First-principles data

With DFT-r2SCAN, we obtain for Ag substituting for In in indium gallium zinc oxide in R3m, rhombohedral (ordered supercell, q = 0, 2 unpaired spins) an on-site IFC of Ag (softest axis) of 12.2 eV/Å², an on-site force constant of Ag along the intermediate principal axis of 18.2 eV/Å² and an on-site IFC of Ag (stiffest axis) of 18.2 eV/Å².